{"compound": "Ba2V2O7", "space_group": "P-1", "method": "DFT (r2SCAN)", "pressure coefficient dω/dp of the highest optical phonon [cm-1/GPa]": 6.0, "Grueneisen coefficient of the highest-lying vibrational mode": 0.39, "minimum mode Grüneisen parameter for frequencies at or above 50 cm-1": -0.8, "incompressibility [GPa]": 61}